{"formula": "In4NPAs2", "sg": "P3m1, #156", "case": "pressure: 4 GPa", "xc": "r2SCAN", "density of states N(E) averaged over approximately EF ± 0.2 eV [states/eV per atom]": 0.075}
{"formula": "Ir2PtAl3", "sg": "P4/mmm, #123", "xc": "rev-vdW-DF2", "density of states N(E) averaged over approximately EF ± 0.2 eV [states/eV per atom]": 0.210, "G_VRH [GPa]": 90.72, "isotropic Young's modulus in the Voigt–Reuss–Hill (VRH) scheme [GPa]": 239.1, "elastic stiffness c11 [GPa]": 389.0, "elastic stiffness c12 [GPa]": 111.6, "elastic stiffness c13 [GPa]": 181.1}
{"formula": "VCu", "sg": "Pm-3m, #221", "xc": "HSE06", "density of states N(E) averaged over approximately EF ± 0.2 eV [states/eV per atom]": 0.373, "avg. Fermi velocity vF [10⁵ m/s]": 2.438}
{"formula": "TaMoCo3Cu", "sg": "R3m", "xc": "HSEsol", "density of states N(E) averaged over approximately EF ± 0.2 eV [states/eV per atom]": 0.520, "near-EF spin polarization [%]": -12.60, "maximum spin magnetic moment on a single atom [μ_B]": 2.138}
{"formula": "MgTiRh4Zn2", "sg": "P4/mmm, #123", "case": "shear strain of +1.2% between the [100] and [001] directions", "xc": "MGGAC", "density of states N(E) averaged over approximately EF ± 0.2 eV [states/eV per atom]": 0.350}
{"formula": "Nb3B4", "sg": "Immm, #71", "case": "(100) biaxial strain, ε∥ = +2%, ε⊥ = 0", "xc": "r2SCAN", "density of states N(E) averaged over approximately EF ± 0.2 eV [states/eV per atom]": 0.298, "ΔE vs. the undeformed cell [meV per atom]": 17.07, "mean in-plane stress (negative in compression) [GPa]": 12.42}
{"formula": "KSmSe2", "sg": "R-3m", "case": "on the lattice of KSmTe2", "xc": "PBEsol+SOC", "density of states N(E) averaged over approximately EF ± 0.2 eV [states/eV per atom]": 2.032, "maximum spin magnetic moment on a single atom [μ_B]": 5.208, "maximum absolute site-resolved orbital moment m_orb [μ_B]": 2.009}
{"formula": "NbMo5W3", "sg": "Imm2", "xc": "r2SCAN", "density of states N(E) averaged over approximately EF ± 0.2 eV [states/eV per atom]": 0.439}
{"formula": "VRh3", "sg": "Pm-3m", "case": "+2.4% biaxial strain in the (111) plane", "xc": "WC", "density of states N(E) averaged over approximately EF ± 0.2 eV [states/eV per atom]": 0.647, "avg. Fermi velocity vF [10⁵ m/s]": 4.567}
{"formula": "Ce2Ir3PdSi4", "sg": "P-4m2", "case": "at 2.5 GPa", "xc": "PBEsol", "remark": "doubtful: the average over energy may be far from the value at the Fermi level itself, and can even change the other way", "density of states N(E) averaged over approximately EF ± 0.2 eV [states/eV per atom]": 1.014}
{"formula": "PdS2", "sg": "Pnnm, #58", "case": "under biaxial strain of +3.6% in the (100) plane", "xc": "TM", "density of states N(E) averaged over approximately EF ± 0.2 eV [states/eV per atom]": 0.592, "ΔE vs. the undeformed cell [meV per atom]": 15.01, "mean in-plane stress (negative in compression) [GPa]": 3.742}
{"formula": "LaCuGa3", "sg": "I4mm, #107", "case": "+1% uniaxial deformation along [110]", "xc": "TPSS", "density of states N(E) averaged over approximately EF ± 0.2 eV [states/eV per atom]": 0.334}
{"formula": "HfSnSe2Te2", "sg": "Cm, #8", "case": "at the lattice parameters of HfTiSe2Te2", "xc": "rVV10", "density of states N(E) averaged over approximately EF ± 0.2 eV [states/eV per atom]": 0.321, "G_VRH [GPa]": 17.89, "isotropic Young's modulus in the Voigt–Reuss–Hill (VRH) scheme [GPa]": 47.58, "ν (Hill average)": 0.330}
{"formula": "InBi", "sg": "P4/nmm, #129", "case": "under biaxial strain of -3.6% in the (100) plane", "xc": "PBEsol", "density of states N(E) averaged over approximately EF ± 0.2 eV [states/eV per atom]": 0.357, "mean in-plane stress (negative in compression) [GPa]": -1.386}
{"formula": "ZrMoS2Te2", "sg": "P-6m2, #187", "xc": "LDA", "density of states N(E) averaged over approximately EF ± 0.2 eV [states/eV per atom]": 0.503}
{"formula": "Ni2Co7", "sg": "Immm, #71", "case": "under biaxial strain of +2% in the (100) plane", "xc": "r2SCAN", "density of states N(E) averaged over approximately EF ± 0.2 eV [states/eV per atom]": 0.829, "near-EF spin polarization [%]": -67.01, "maximum spin magnetic moment on a single atom [μ_B]": 2.005, "ΔE vs. the undeformed cell [meV per atom]": 11.52, "mean in-plane stress (negative in compression) [GPa]": 8.239}